DFT results

We ran SevenNet-l3i5 (machine-learned potential) on SnTl2Se2O8 (space group R-3m) and found that its ΔE_f is -0.85 eV per atom.
We ran BEEF-vdW on Rb2AuBr (space group P4/mmm) and found that its ΔE_f is -1.18 eV per atom.
When WVSi4 (space group P4/nmm) is calculated with PET-OMat-S (machine-learned potential), the ΔE_f is -0.37 eV per atom.
We ran DFT (LDA) on NaKF2 (space group R-3m) and found that its ΔE_f is -2.86 eV per atom.
When BiGa3S2Te4 (space group R3m) is calculated with rVV10, the ΔE_f is -0.22 eV per atom.
We ran DFT-r2SCAN on MgZn5Se6 (space group Cm) and found that its ΔE_f is -0.94 eV per atom.
When GeSi7 (space group Cmm2) is calculated with DFT-r2SCAN, the ΔE_f is 0.12 eV per atom.
We ran WC on Mo2TaSi3 (space group Amm2) and found that its ΔE_f is -0.22 eV per atom.
We ran DFT-PBEsol on Cu2Sn3 (space group P-3m1) and found that its ΔE_f is 0.07 eV per atom.
When RuRh3 (space group Pmmm) is calculated with RPA@r2SCAN, the ΔE_f is 0.03 eV per atom.
We ran DFT-r2SCAN on La2Ni8AlSi (space group Immm) and found that its ΔE_f is -0.46 eV per atom.
When PbCoCu2O4 (space group P4/mmm) is calculated with optB86b-vdW (remark: doubtful: it includes the strain energy of another functional's geometry), the ΔE_f is -0.83 eV per atom.
We ran DFT-PBEsol on MgGa2Se2Te2 (space group P1) and found that its ΔE_f is -0.59 eV per atom.
We ran rSCAN on Ta2Nb4AsP5 (space group Cm) (remark: doubtful: it includes the strain energy of another functional's geometry) and found that its ΔE_f is -1.04 eV per atom.
We ran AM05 on Ta2Ir (space group I4/mmm) and found that its ΔE_f is -0.30 eV per atom.
We ran PET-OMat-S (machine-learned potential) on Zr4LiZn3 (space group P4/mmm) and found that its ΔE_f is -0.14 eV per atom.
When Sr4Zn2SbAsBi2 (space group Cm) is calculated with N12, the ΔE_f is -0.61 eV per atom.
We ran MS1 on CdSc3N (space group Pm-3m) and found that its ΔE_f is -1.07 eV per atom.
We ran GAM on Si2GeS6 (space group Fdd2) and found that its ΔE_f is -0.52 eV per atom.
We ran DFT-PBEsol on CaMg3Sc2Ag6 (space group I4mm) and found that its ΔE_f is -0.26 eV per atom.
We ran DFT-PBEsol on Fe4RuIrAl6 (space group I4/mmm) and found that its ΔE_f is -0.51 eV per atom.
We ran DFT (LDA) on Bi4Se3O4 (space group Amm2) and found that its ΔE_f is -1.02 eV per atom.
When ZrAg2In (space group P4mm) is calculated with SCAN, the ΔE_f is -0.16 eV per atom.
We ran DFT-r2SCAN on CdTlN3O6 (space group R3) and found that its ΔE_f is -0.49 eV per atom.